First-principles data

## CPbSiSn (space group R3m)
LDA results
remark: without LO-TO splitting
highest phonon wavenumber at q = 0 (without LO–TO splitting): 786 cm⁻¹

## TlV2 (space group I4/mmm)
r2SCAN results
D_calc: 10.43 g cm⁻³
mean nearest-neighbour distance: 2.640 angstrom
a: 3.218 angstrom
unit cell dimension c: 9.419 angstrom
average distance from the V site to its 9 nearest neighbors: 2.733 angstrom

## MnNbO6V (space group P1), using the CuNbVO6 cell parameters
SevenNet-l3i5 (machine-learned potential) results
lowest optical phonon frequency at Γ (imaginary shown as negative): 85.16 cm⁻¹

## Ga6ScZr2 (space group P6/mmm)
PBEsol results
mean atomic volume: 17.3 Å^3/atom

## Ni2SiO4 (space group Fd-3m), +3% biaxial strain in the (111) plane, other dimensions held
TASK results
net magnetization: 0.57 Bohr magnetons per atom

## Ag2GaSScSe3 (space group P1)
r2SCAN results
lowest optical phonon frequency at Γ (imaginary shown as negative): 23.48 cm⁻¹
mean high-frequency relative permittivity: 6.715
long-wavelength refractive index n∞ averaged over polarisation directions: 2.591

## BLaRh2Ru (space group P4/mmm)
r2SCAN results
D_calc: 9.835 g cm⁻³
mean nearest-neighbour distance: 2.302 angstrom
a: 4.245 angstrom
unit cell dimension c: 4.277 angstrom
average distance from the La site to its 12 nearest neighbors: 3.009 angstrom

## LaNb2Ru3 (space group P4/mmm)
r2SCAN results
formation energy per atom: -0.28 eV atom⁻¹

## ordered GaP0.6As0.4 (space group Cm), P = 2 GPa
HSE06 results
computed lowest direct bandgap: 2.423 eV
expt.: GaP0.6As0.4 (alloy, F-43m): smallest direct gap = 2.16 eV (polycrystal, 1e+17 carriers per cm³, 300 K, electroreflectance)

## CdZrPbO5 (space group P-1)
SevenNet-0 (machine-learned potential) results
mean atomic volume: 14.5 Å^3/atom

## Ga4Pt3Y (space group P4/mmm)
r²SCAN+SOC results
electronic density of states near the Fermi level (within about 0.2 eV): 0.452 states/eV per atom

## Ta2W2Mo (space group I4mm), +3% uniaxial strain along [100], other dimensions held
SevenNet-l3i5 (machine-learned potential) results
strain energy Es: 14.43 meV/atom
σ (uniaxial, tension positive): 8.774 GPa

## AgCuHfSe3 (space group Cmcm)
LDA results
remark: doubtful: it includes the strain energy of another functional's geometry
formation energy per atom: -0.64 eV atom⁻¹

## Cl6LiRbSn (space group P312), (0001) biaxial strain, ε = +1.6%
r2SCAN results
lowest optical phonon frequency at Γ (imaginary shown as negative): 45.15 cm⁻¹

## FeGa3Mn3Ni3Ru2 (space group Imm2)
optB88-vdW results
remark: doubtful: it includes the strain energy of another functional's geometry
formation energy per atom: -0.18 eV atom⁻¹

## ordered Zn0.8Hg0.2O (space group I4/m)
LAK results
remark: doubtful: the gap is so narrow that the bands may be crossed or inverted
computed lowest direct bandgap: 1.367 eV

## BeCd5Se2Te4 (space group P3m1)
r2SCAN results
remark: without LO-TO splitting
highest phonon wavenumber at q = 0 (without LO–TO splitting): 451 cm⁻¹

## TiTaMnPt (space group F-43m)
r2SCAN results
lowest optical phonon frequency at Γ (imaginary shown as negative): 116.3 cm⁻¹

## ordered GaTe0.5Se0.5 (space group P-6m2), uniaxial strain ∥ [11-20]: +2.4%
LDA results
mean atomic volume: 26.2 Å^3/atom

## La2Pd3RhTi4 (space group Amm2)
TPSS results
remark: doubtful: it includes the strain energy of another functional's geometry
formation energy per atom: -0.43 eV atom⁻¹

## copper zinc silicon sulfide (space group Pmn21), (001) biaxial strain, ε = +0.75%
PBEsol results
computed band gap: 1.30 eV
expt.: unstrained Cu2ZnSiS4 (orthorhombic, wurtzite-derived, Pmn21): band gap = 3.25 eV

## AsNO (space group P32), on the lattice of PNO
PBEsol results
computed band gap: 2.52 eV

## CsKBaMnBr6 (space group P3m1)
PBEsol results
maximum phonon frequency at Γ (simulation cell): 182.8 cm⁻¹
maximum spin magnetic moment on a single atom: 4.471 μB

## RhRu2Ta (space group I-4m2), using the TaRhCu2 cell parameters
PBEsol results
remark: doubtful
electron-phonon coupling strength λ: 0.476